DFT results

orthorhombic CsPbBr$_3$, -2.4% [010] uniaxial strain
functional: r2SCAN
first-shell Br bond distance (max.): 3.242 Å
avg. transverse strain ε$_T$: 0.890 %

Br (C2/m), pressurized to 4 GPa
functional: r2SCAN+D3(BJ)
first-shell Br bond distance (max.): 2.339 Å
ΔV/V$_0$: -20.08 %

HgGaBr$_4$ (P-1), biaxial ε$_∥$ = +4.5%, (001) plane
functional: HSE06+D3
first-shell Br bond distance (max.): 2.610 Å
lattice strain Δd/d$_0$ of the (001) planes: -2.646 %